DFT results

| Crystal | Symmetry | Case | Method | Remark | Result | experiment |
|---|---|---|---|---|---|---|
| IrRu5Nb4 | P-1 | (001)-oriented surface, 12.2 Å thick film | r²SCAN | - | calculated energy band gap 0.00 eV | - |
| GdSI | Pmmn | sheet, 2 layers | rVV10 | - | energy of cleavage 0.27 J m-2 | - |
| In4P3Sb | P1 | neutral Sb-on-P antisite (Sb_P) (site 1 of 3), 32-atom supercell, referenced to the pure elements | GGA-PBEsol | - | ΔEf 0.32 eV | - |
| Rb4I3BrF4 | Amm2 | - | HSE06 | - | calculated energy band gap 2.80 eV | - |
| rock-salt LuSe | Fm-3m | - | LDA | - | density of electronic states g(E) within roughly 0.4 eV on either side of the Fermi level 0.455 states/eV per atom | - |
| Zn8TiMg3 | P3m1 | In dopant on a Mg site (In_Mg) (next to 4 Mg and 12 Zn), substitution level 1/9 | GGA-PBEsol | - | substitution energy E_sub 0.40 eV | - |
| GaTa5Si2 | I4/mcm | - | r2SCAN+SOC | - | density of electronic states g(E) within roughly 0.4 eV on either side of the Fermi level 0.230 states/eV per atom | - |
| SnCu3 | P63/mmc | Au dopant on a Sn site (Au_Sn), substitution level 1/6 | r²SCAN | doubtful | substitution energy E_sub -0.16 eV | - |
| FeCo2Pt | P4/mmm | - | GGA-PBEsol | - | density of electronic states g(E) within roughly 0.4 eV on either side of the Fermi level 1.071 states/eV per atom; spin polarization near the Fermi level -37.08 %; maximum local spin moment 2.762 Bohr magnetons | - |
| B3 BeSe | - | Cr dopant on a Be site (Cr_Be), substitution level 1/27 | GGA-PBEsol | - | calculated largest gap near EF 0.983 eV | undoped BeSe (F-43m): band gap = 4.0 eV |
| TaTi2ZrN4 | P2/m | Sn dopant on a Zr site (Sn_Zr), substitution level 1/4 | GGA-PBEsol | - | substitution energy E_sub 6.43 eV | - |
| Ni4Ir | I4/m | - | LDA | - | calculated energy band gap 0.00 eV | - |
| Na2SnBr4 | Cmmm | neutral Br vacancy (5-fold site), 28-atom cell | GGA-PBEsol | - | M_tot per cell 1 Bohr magnetons; maximum local spin moment 0.329 Bohr magnetons | - |
| NiPdPtCo | I-4m2 | - | EAM (force field) | - | cell volume per atom 12.9 Å³ per atom | - |
| ZnRh3W2 | P4/mmm | (110)-oriented surface, 5.9 Å thick film | HSEsol | - | work function 4.76 eV | - |
| V2BaF6 | P-31m | (10-11)-oriented surface, 14.3 Å thick film | SevenNet-l3i5 (machine-learned potential) | not the ground state | surface energy γ 0.44 J m-2 | - |
| TlLi2AsI6 | R-3 | - | PET-MAD-S 1.6 (machine-learned potential) | - | elastic stiffness constant C44 8.70 GPa; VRH Poisson's ratio 0.195; speed of sound (longitudinal, polycrystalline) 2.432 km/s; polycrystalline transverse sound velocity 1.497 km/s; Debye temperature from elastic constants 145.2 K | - |
| TiZrGe4O12 | C2 | neutral O monovacancy (V_O) (site 2 of 6), 36-atom simulation cell | LDA | - | calculated largest gap near EF 2.242 eV; calculated ε(lowest unoccupied) − ε(highest occupied) 2.242 eV | - |
| RaSb2O6 | P-31m | - | r2SCAN+D4 | - | cell volume per atom 16.3 Å³ per atom | - |
| InAu4Pd | C2/m | (100)-oriented surface, 13.0 Å thick film | r²SCAN | - | avg. NN distance rNN 2.826 Å; separation of the film's two opposite outermost atomic planes 11.46 Å; minimum distance between any two atoms 2.781 Å | - |
| AlPdTi | P63/mmc | (10-10)-oriented surface, 11.5 Å thick film | r2SCAN+SOC | doubtful: it includes the strain energy of another functional's geometry | surface energy γ 2.07 J m-2 | - |
| Sc3Au2Ga4 | C2/m | (001) surface, 14.6 Å film | SG4 | doubtful: it includes the strain energy of another functional's geometry | surface energy γ 1.25 J m-2 | - |
| YFeB | P4/nmm | - | GGA-PBEsol | - | lowest optical phonon frequency at Γ (imaginary shown as negative) 105.9 cm^-1 | - |
| Fe2YGeP | I4mm | - | HSE06 | - | density of electronic states g(E) within roughly 0.4 eV on either side of the Fermi level 0.362 states/eV per atom | - |